We ran r²SCAN on monoclinic Ca2RhAs2 (C2/m) and found that its interband imaginary permittivity ε″ at 0.5 eV is 26, its interband imaginary permittivity ε″ at 0.75 eV is 31, its interband imaginary permittivity ε″ at 1 eV is 17, its interband imaginary permittivity ε″ at 1.25 eV is 16, its interband imaginary permittivity ε″ at 1.5 eV is 15 and its interband imaginary permittivity ε″ at 2 eV is 10.
When tetragonal SrPd6As2 (P4/mmm) is calculated with r²SCAN, the interband imaginary permittivity ε″ at 0.5 eV is 56, the interband imaginary permittivity ε″ at 0.75 eV is 61, the interband imaginary permittivity ε″ at 1 eV is 34, the interband imaginary permittivity ε″ at 1.25 eV is 25, the interband imaginary permittivity ε″ at 1.5 eV is 23 and the interband imaginary permittivity ε″ at 2 eV is 16.
When tetragonal SrLaMnO4 (I4mm) is calculated with r²SCAN+U, the interband imaginary permittivity ε″ at 3 eV is 0.49 and the interband imaginary permittivity ε″ at 5 eV is 1.6.
When rhombohedral Pt3RhSe8 (R-3m) is calculated with r²SCAN+rVV10, the interband imaginary permittivity ε″ at 0.5 eV is 19, the interband imaginary permittivity ε″ at 0.75 eV is 7.6, the interband imaginary permittivity ε″ at 1 eV is 10, the interband imaginary permittivity ε″ at 1.25 eV is 12, the interband imaginary permittivity ε″ at 1.5 eV is 12 and the interband imaginary permittivity ε″ at 2 eV is 14.
When tetragonal CuAg2 (P4/nmm) is calculated with r²SCAN, the interband imaginary permittivity ε″ at 3 eV is 3.6 and the interband imaginary permittivity ε″ at 5 eV is 4.2.
When orthorhombic Ca4RhCu3 (Pmm2) is calculated with r²SCAN, the interband imaginary permittivity ε″ at 0.5 eV is 57, the interband imaginary permittivity ε″ at 0.75 eV is 40, the interband imaginary permittivity ε″ at 1 eV is 26, the interband imaginary permittivity ε″ at 1.25 eV is 20, the interband imaginary permittivity ε″ at 1.5 eV is 15 and the interband imaginary permittivity ε″ at 2 eV is 13.
We ran r²SCAN on tetragonal RhPt2Cu (I4/mmm) and found that its interband imaginary permittivity ε″ at 3 eV is 14 and its interband imaginary permittivity ε″ at 5 eV is 5.2.
When rhombohedral Y4Ir2Ga (R-3m) is calculated with r²SCAN, the interband imaginary permittivity ε″ at 3 eV is 11 and the interband imaginary permittivity ε″ at 5 eV is 13.
When monoclinic Y2RhGe2 (C2/m) is calculated with r²SCAN, the interband imaginary permittivity ε″ at 3 eV is 12 and the interband imaginary permittivity ε″ at 5 eV is 9.1.
We ran r²SCAN on cubic Cs2AgPdF6 (Fm-3m) and found that its interband imaginary permittivity ε″ at 0.5 eV is 6.2, its interband imaginary permittivity ε″ at 0.75 eV is 0.48, its interband imaginary permittivity ε″ at 1 eV is 0.19, its interband imaginary permittivity ε″ at 1.25 eV is 1.5, its interband imaginary permittivity ε″ at 1.5 eV is 1.5 and its interband imaginary permittivity ε″ at 2 eV is 0.40.
When cubic Rh2TiIn (Fm-3m) is calculated with r²SCAN, the interband imaginary permittivity ε″ at 3 eV is 29 and the interband imaginary permittivity ε″ at 5 eV is 8.7.
We ran r²SCAN on rhombohedral La4Ag3In (R-3m) and found that its interband imaginary permittivity ε″ at 0.5 eV is 75, its interband imaginary permittivity ε″ at 0.75 eV is 37, its interband imaginary permittivity ε″ at 1 eV is 28, its interband imaginary permittivity ε″ at 1.25 eV is 24, its interband imaginary permittivity ε″ at 1.5 eV is 19 and its interband imaginary permittivity ε″ at 2 eV is 15.
We ran r²SCAN on tetragonal Co3FeN4 (I-42m) and found that its interband imaginary permittivity ε″ at 3 eV is 14 and its interband imaginary permittivity ε″ at 5 eV is 3.8.
We ran r²SCAN on Ca2PdAg3 (Cm) and found that its interband imaginary permittivity ε″ at 0.5 eV is 57, its interband imaginary permittivity ε″ at 0.75 eV is 27, its interband imaginary permittivity ε″ at 1 eV is 20, its interband imaginary permittivity ε″ at 1.25 eV is 18, its interband imaginary permittivity ε″ at 1.5 eV is 19 and its interband imaginary permittivity ε″ at 2 eV is 13.
We ran r²SCAN on cubic NaEuB12 (Fm-3m) and found that its interband imaginary permittivity ε″ at 3 eV is 5.7 and its interband imaginary permittivity ε″ at 5 eV is 6.7.
We ran r²SCAN on Pd4Cu7Au (P-3m1) and found that its interband imaginary permittivity ε″ at 0.5 eV is 18, its interband imaginary permittivity ε″ at 0.75 eV is 17, its interband imaginary permittivity ε″ at 1 eV is 21, its interband imaginary permittivity ε″ at 1.25 eV is 21, its interband imaginary permittivity ε″ at 1.5 eV is 20 and its interband imaginary permittivity ε″ at 2 eV is 14.
When cubic HoCu4Ag (F-43m) is calculated with r²SCAN, the interband imaginary permittivity ε″ at 0.5 eV is 160, the interband imaginary permittivity ε″ at 0.75 eV is 55, the interband imaginary permittivity ε″ at 1 eV is 20, the interband imaginary permittivity ε″ at 1.25 eV is 9.7, the interband imaginary permittivity ε″ at 1.5 eV is 11 and the interband imaginary permittivity ε″ at 2 eV is 22.
When tetragonal BaMg2AuGe (I4mm) is calculated with r²SCAN, the interband imaginary permittivity ε″ at 0.5 eV is 13, the interband imaginary permittivity ε″ at 0.75 eV is 18, the interband imaginary permittivity ε″ at 1 eV is 11, the interband imaginary permittivity ε″ at 1.25 eV is 12, the interband imaginary permittivity ε″ at 1.5 eV is 14 and the interband imaginary permittivity ε″ at 2 eV is 26.
When tetragonal La2AuO4 (I4/mmm) is calculated with r²SCAN, the interband imaginary permittivity ε″ at 0.5 eV is 0.00, the interband imaginary permittivity ε″ at 0.75 eV is 0.00, the interband imaginary permittivity ε″ at 1 eV is 0.00, the interband imaginary permittivity ε″ at 1.25 eV is 0.00, the interband imaginary permittivity ε″ at 1.5 eV is 0.01 and the interband imaginary permittivity ε″ at 2 eV is 0.04.
We ran r²SCAN on orthorhombic Mg2Ag4Zn (Cmmm) and found that its interband imaginary permittivity ε″ at 0.5 eV is 95, its interband imaginary permittivity ε″ at 0.75 eV is 70, its interband imaginary permittivity ε″ at 1 eV is 31, its interband imaginary permittivity ε″ at 1.25 eV is 19, its interband imaginary permittivity ε″ at 1.5 eV is 13 and its interband imaginary permittivity ε″ at 2 eV is 6.5.
When HfFePtAl (F-43m) is calculated with r²SCAN, the interband imaginary permittivity ε″ at 0.5 eV is 52, the interband imaginary permittivity ε″ at 0.75 eV is 38, the interband imaginary permittivity ε″ at 1 eV is 29, the interband imaginary permittivity ε″ at 1.25 eV is 20, the interband imaginary permittivity ε″ at 1.5 eV is 17 and the interband imaginary permittivity ε″ at 2 eV is 13.
When tetragonal cuprous phosphate (I-42m) is calculated with r²SCAN, the interband imaginary permittivity ε″ at 3 eV is 1.1 and the interband imaginary permittivity ε″ at 5 eV is 2.1.
When tetragonal Sr4AlSb4 (P4_2/nmc) is calculated with r²SCAN+rVV10, the interband imaginary permittivity ε″ at 3 eV is 8.6 and the interband imaginary permittivity ε″ at 5 eV is 9.4.
We ran r²SCAN on Y2ZrGaN (P4/mmm) and found that its interband imaginary permittivity ε″ at 0.5 eV is 13, its interband imaginary permittivity ε″ at 0.75 eV is 13, its interband imaginary permittivity ε″ at 1 eV is 10, its interband imaginary permittivity ε″ at 1.25 eV is 16, its interband imaginary permittivity ε″ at 1.5 eV is 20 and its interband imaginary permittivity ε″ at 2 eV is 23.
We ran r²SCAN on HfGaAl (Imma) and found that its interband imaginary permittivity ε″ at 3 eV is 22 and its interband imaginary permittivity ε″ at 5 eV is 13.
We ran r²SCAN on tetragonal La2Au4Al3Ge (P-4m2) and found that its interband imaginary permittivity ε″ at 3 eV is 7.9 and its interband imaginary permittivity ε″ at 5 eV is 7.4.
When orthorhombic La4Ni3Ge (Pmm2) is calculated with r²SCAN, the interband imaginary permittivity ε″ at 3 eV is 14 and the interband imaginary permittivity ε″ at 5 eV is 7.1.
When hexagonal SrAu5 (P6/mmm) is calculated with r²SCAN, the interband imaginary permittivity ε″ at 3 eV is 6.5 and the interband imaginary permittivity ε″ at 5 eV is 5.0.
When LuMnSi (Pnma) is calculated with r²SCAN, the interband imaginary permittivity ε″ at 0.5 eV is 35, the interband imaginary permittivity ε″ at 0.75 eV is 29, the interband imaginary permittivity ε″ at 1 eV is 24, the interband imaginary permittivity ε″ at 1.25 eV is 26, the interband imaginary permittivity ε″ at 1.5 eV is 25 and the interband imaginary permittivity ε″ at 2 eV is 14.
We ran r²SCAN+rVV10 on Ba2In2Bi2Sb (C2/m) and found that its interband imaginary permittivity ε″ at 3 eV is 12 and its interband imaginary permittivity ε″ at 5 eV is 5.5.
We ran r²SCAN on hexagonal TiMnAs (P-62m) and found that its interband imaginary permittivity ε″ at 3 eV is 12 and its interband imaginary permittivity ε″ at 5 eV is 8.7.
When orthorhombic Mg2Au9Zn3 (C222) is calculated with r²SCAN, the interband imaginary permittivity ε″ at 3 eV is 5.3 and the interband imaginary permittivity ε″ at 5 eV is 4.6.